Simulation summary

## HfC (Fm-3m), dissolved Zn, rich limits set by the pure elements or spontaneous vacancies, ignoring other compounds
r²SCAN results
remark: this method missed its lab check
equilibrium activation energy Q for diffusion via Hf vacancies in the Hf-rich limit, measured from its lowest-energy site: 14.39 eV
activation energy for C-vacancy-mediated diffusion at equilibrium under Hf-rich conditions, referenced to the most stable site: 3.67 eV
activation energy for Hf-vacancy-mediated diffusion at equilibrium under C-rich conditions, referenced to the most stable site: 10.06 eV
equilibrium activation energy Q for diffusion via C vacancies in the C-rich limit, measured from its lowest-energy site: 5.11 eV